Calculated properties

Calculations on rhombohedral LaBN2 in R-3c with r2SCAN shifted to the HSE06 gap yield a zero-frequency electronic refractive index of 2.39, an electronic contribution to the dielectric constant of 5.70, an index of refraction at 589 nm of 2.49, a zero-frequency electronic birefringence Δn(0) of 0.120, an optical birefringence at 589 nm of 0.138 and an Abbe number Vd of 17.
Calculations on orthorhombic CoSbS3 in Pnma with r2SCAN shifted to the HSE06 gap yield a zero-frequency electronic refractive index of 3.64, an electronic contribution to the dielectric constant of 13.2, an index of refraction at 589 nm of 5.06, a zero-frequency electronic birefringence Δn(0) of 0.170, an optical birefringence at 589 nm of 0.597 and a direct absorption onset at α = 1 μm⁻¹ of 1.81 eV.
Calculations on monoclinic Sr2Sn3O8 in C2/m with r2SCAN shifted to the HSE06 gap yield a zero-frequency electronic refractive index of 1.82, an electronic contribution to the dielectric constant of 3.30, an index of refraction at 589 nm of 1.84, a zero-frequency electronic birefringence Δn(0) of 0.042, an optical birefringence at 589 nm of 0.045 and an Abbe number Vd of 39.
With r2SCAN shifted to the HSE06 gap, we obtain for monoclinic RbLuP2O7 in P21/c a zero-frequency electronic refractive index of 1.58, an electronic contribution to the dielectric constant of 2.49, an index of refraction at 589 nm of 1.59, a zero-frequency electronic birefringence Δn(0) of 0.016, an optical birefringence at 589 nm of 0.017 and an Abbe number Vd of 75.
Calculations on orthorhombic C4H4AgF4N2NbO in Cmce with r2SCAN+rVV10 shifted to the HSE06 gap yield a zero-frequency electronic refractive index of 1.75, an electronic contribution to the dielectric constant of 3.05, an index of refraction at 589 nm of 1.79, a zero-frequency electronic birefringence Δn(0) of 0.120, an optical birefringence at 589 nm of 0.129 and an Abbe number Vd of 24.
Calculations on orthorhombic Ba2SrSnS4 in Imma with r2SCAN+rVV10 shifted to the HSE06 gap yield a zero-frequency electronic refractive index of 2.43, an electronic contribution to the dielectric constant of 5.90, an index of refraction at 589 nm of 2.62, a zero-frequency electronic birefringence Δn(0) of 0.028, an optical birefringence at 589 nm of 0.033 and a direct absorption onset at α = 1 μm⁻¹ of 2.78 eV.
With r2SCAN shifted to the HSE06 gap, we obtain for cubic Ra2InSbO6 in Fm-3m a zero-frequency electronic refractive index of 2.04, an electronic contribution to the dielectric constant of 4.16, an index of refraction at 589 nm of 2.12, a direct absorption onset at α = 1 μm⁻¹ of 2.51 eV, a theoretical absorption edge offset above Eg of 0.33 eV and a direct absorption onset at α = 10 μm⁻¹ of 5.37 eV.
Calculations on trigonal C2H5CuINS in P31c with r2SCAN+rVV10 shifted to the HSE06 gap yield a zero-frequency electronic refractive index of 1.95, an electronic contribution to the dielectric constant of 3.80, an index of refraction at 589 nm of 2.04, a zero-frequency electronic birefringence Δn(0) of 0.130, an optical birefringence at 589 nm of 0.155 and a direct absorption onset at α = 1 μm⁻¹ of 3.07 eV.
Calculations on monoclinic Li3VSiO4(CO3) in P21/m with r2SCAN+U shifted to the HSE06 gap yield a zero-frequency electronic refractive index of 1.68, an electronic contribution to the dielectric constant of 2.83, an index of refraction at 589 nm of 1.70, a zero-frequency electronic birefringence Δn(0) of 0.068, an optical birefringence at 589 nm of 0.074 and an Abbe number Vd of 47.
Calculations on tetragonal Na2SrPuF8 in I-4m2 with r2SCAN shifted to the HSE06 gap yield a zero-frequency electronic refractive index of 1.49, an electronic contribution to the dielectric constant of 2.22, an index of refraction at 589 nm of 1.50, a zero-frequency electronic birefringence Δn(0) of 0.011, an optical birefringence at 589 nm of 0.011 and an Abbe number Vd of 68.
With r2SCAN+rVV10 shifted to the HSE06 gap, we obtain for triclinic C3H3KN10O2 in P-1 a zero-frequency electronic refractive index of 1.79, an electronic contribution to the dielectric constant of 3.22, an index of refraction at 589 nm of 1.84, a zero-frequency electronic birefringence Δn(0) of 0.615, an optical birefringence at 589 nm of 0.683 and an Abbe number Vd of 22.
Calculations on monoclinic CuAuSeS3 in P21/m with r2SCAN shifted to the HSE06 gap yield a zero-frequency electronic refractive index of 3.40, an electronic contribution to the dielectric constant of 11.6, an index of refraction at 589 nm of 4.57, a zero-frequency electronic birefringence Δn(0) of 0.446, an optical birefringence at 589 nm of 1.416 and a direct absorption onset at α = 1 μm⁻¹ of 1.56 eV.
With r2SCAN shifted to the HSE06 gap, we obtain for CsCuBrF2 in Cmcm a zero-frequency electronic refractive index of 1.86, an electronic contribution to the dielectric constant of 3.45, an index of refraction at 589 nm of 1.99, a zero-frequency electronic birefringence Δn(0) of 0.292, an optical birefringence at 589 nm of 0.450 and a direct absorption onset at α = 1 μm⁻¹ of 2.66 eV.
With r2SCAN+U shifted to the HSE06 gap, we obtain for Li2Cr2PaO7 in Cm a zero-frequency electronic refractive index of 2.24, an electronic contribution to the dielectric constant of 5.03, an index of refraction at 589 nm of 2.54, a zero-frequency electronic birefringence Δn(0) of 0.100, an optical birefringence at 589 nm of 0.479 and a direct absorption onset at α = 1 μm⁻¹ of 1.80 eV.
With r2SCAN+rVV10 shifted to the HSE06 gap, we obtain for PaHCl6 in P-1 a zero-frequency electronic refractive index of 1.84, an electronic contribution to the dielectric constant of 3.40, an index of refraction at 589 nm of 1.89, a zero-frequency electronic birefringence Δn(0) of 0.195, an optical birefringence at 589 nm of 0.214 and an Abbe number Vd of 25.
With r2SCAN+rVV10 shifted to the HSE06 gap, we obtain for monoclinic Cs2KTlCl4 in P2/m a zero-frequency electronic refractive index of 1.69, an electronic contribution to the dielectric constant of 2.87, an index of refraction at 589 nm of 1.72, a zero-frequency electronic birefringence Δn(0) of 0.007, an optical birefringence at 589 nm of 0.008 and an Abbe number Vd of 32.
Calculations on monoclinic Ba5Sb2O2 in C2/m with r2SCAN+rVV10 shifted to the HSE06 gap yield a zero-frequency electronic refractive index of 2.74, an electronic contribution to the dielectric constant of 7.49, an index of refraction at 589 nm of 3.65, a zero-frequency electronic birefringence Δn(0) of 0.161, an optical birefringence at 589 nm of 0.573 and a direct absorption onset at α = 1 μm⁻¹ of 1.65 eV.
With r2SCAN shifted to the HSE06 gap, we obtain for Nowotny–Juza LiMgAs a zero-frequency electronic refractive index of 2.64, an electronic contribution to the dielectric constant of 6.97, an index of refraction at 589 nm of 2.90, a direct absorption onset at α = 1 μm⁻¹ of 2.53 eV, a theoretical absorption edge offset above Eg of 0.59 eV and a direct absorption onset at α = 10 μm⁻¹ of 3.50 eV.
With r2SCAN+rVV10 shifted to the HSE06 gap, we obtain for monoclinic TiS2I2 in C2/m a zero-frequency electronic refractive index of 2.65, an electronic contribution to the dielectric constant of 7.04, an index of refraction at 589 nm of 2.76, a zero-frequency electronic birefringence Δn(0) of 0.226, an optical birefringence at 589 nm of 0.366 and a direct absorption onset at α = 1 μm⁻¹ of 1.72 eV.
Calculations on orthorhombic Ca3BiP in Pnma with r2SCAN shifted to the HSE06 gap + spin-orbit coupling yield a zero-frequency electronic refractive index of 3.04, an electronic contribution to the dielectric constant of 9.25, an index of refraction at 589 nm of 4.07, a zero-frequency electronic birefringence Δn(0) of 0.083, an optical birefringence at 589 nm of 0.082 and a direct absorption onset at α = 1 μm⁻¹ of 1.30 eV.
With r2SCAN shifted to the HSE06 gap, we obtain for triclinic RbHg2GaF8 in P-1 a zero-frequency electronic refractive index of 1.61, an electronic contribution to the dielectric constant of 2.58, an index of refraction at 589 nm of 1.63, a zero-frequency electronic birefringence Δn(0) of 0.075, an optical birefringence at 589 nm of 0.080 and an Abbe number Vd of 44.
With r2SCAN shifted to the HSE06 gap, we obtain for hexagonal Ce3CuSiS7 in P63 a zero-frequency electronic refractive index of 2.38, an electronic contribution to the dielectric constant of 5.65, an index of refraction at 589 nm of 2.47, a zero-frequency electronic birefringence Δn(0) of 0.059, an optical birefringence at 589 nm of 0.061 and an Abbe number Vd of 17.
Calculations on trigonal AgScSe2 in P-3m1 with r2SCAN shifted to the HSE06 gap yield a zero-frequency electronic refractive index of 3.00, an electronic contribution to the dielectric constant of 8.98, an index of refraction at 589 nm of 3.65, a zero-frequency electronic birefringence Δn(0) of 0.004, an optical birefringence at 589 nm of 0.135 and a direct absorption onset at α = 1 μm⁻¹ of 2.20 eV.
Calculations on hexagonal Sm3MnAlS7 in P63 with r2SCAN shifted to the HSE06 gap yield a zero-frequency electronic refractive index of 2.48, an electronic contribution to the dielectric constant of 6.13, an index of refraction at 589 nm of 2.61, a zero-frequency electronic birefringence Δn(0) of 0.026, an optical birefringence at 589 nm of 0.051 and an Abbe number Vd of 13.
With r2SCAN+U shifted to the HSE06 gap, we obtain for Na2TlMoF6 in P21/c a zero-frequency electronic refractive index of 1.63, an electronic contribution to the dielectric constant of 2.64, an index of refraction at 589 nm of 1.65, a zero-frequency electronic birefringence Δn(0) of 0.018, an optical birefringence at 589 nm of 0.023 and an Abbe number Vd of 29.
Calculations on triclinic K2ZnCr4O14·2H2O in P-1 with r2SCAN shifted to the HSE06 gap yield a zero-frequency electronic refractive index of 1.93, an electronic contribution to the dielectric constant of 3.71, an index of refraction at 589 nm of 2.00, a zero-frequency electronic birefringence Δn(0) of 0.108, an optical birefringence at 589 nm of 0.118 and an Abbe number Vd of 18.
With r2SCAN shifted to the HSE06 gap, we obtain for hexagonal terbium indate in P63cm a zero-frequency electronic refractive index of 1.96, an electronic contribution to the dielectric constant of 3.82, an index of refraction at 589 nm of 2.00, a zero-frequency electronic birefringence Δn(0) of 0.014, an optical birefringence at 589 nm of 0.017 and an Abbe number Vd of 28.
Calculations on orthorhombic (SOF3)(AsF6) in Pnma with r2SCAN+rVV10 shifted to the HSE06 gap yield a zero-frequency electronic refractive index of 1.42, an electronic contribution to the dielectric constant of 2.01, an index of refraction at 589 nm of 1.42, a zero-frequency electronic birefringence Δn(0) of 0.021, an optical birefringence at 589 nm of 0.021 and an Abbe number Vd of 100.
With r2SCAN shifted to the HSE06 gap, we obtain for cubic LiCaCoH6 in F-43m a zero-frequency electronic refractive index of 1.90, an electronic contribution to the dielectric constant of 3.63, an index of refraction at 589 nm of 1.94, an Abbe number Vd of 34, a direct absorption onset at α = 1 μm⁻¹ of 4.81 eV and a theoretical absorption edge offset above Eg of 0.32 eV.
With r2SCAN+rVV10 shifted to the HSE06 gap, we obtain for monoclinic Li2BaGeTe3S in Cm a zero-frequency electronic refractive index of 2.51, an electronic contribution to the dielectric constant of 6.32, an index of refraction at 589 nm of 2.79, a zero-frequency electronic birefringence Δn(0) of 0.135, an optical birefringence at 589 nm of 0.243 and a direct absorption onset at α = 1 μm⁻¹ of 2.24 eV.
With r2SCAN shifted to the HSE06 gap, we obtain for monoclinic Rb2TiSi6O15 in Cc a zero-frequency electronic refractive index of 1.60, an electronic contribution to the dielectric constant of 2.56, an index of refraction at 589 nm of 1.62, a zero-frequency electronic birefringence Δn(0) of 0.013, an optical birefringence at 589 nm of 0.015 and an Abbe number Vd of 50.
Calculations on C16H11NOS in Cc with r2SCAN+rVV10 shifted to the HSE06 gap yield a zero-frequency electronic refractive index of 1.94, an electronic contribution to the dielectric constant of 3.76, an index of refraction at 589 nm of 2.04, a zero-frequency electronic birefringence Δn(0) of 0.438, an optical birefringence at 589 nm of 0.541 and an Abbe number Vd of 11.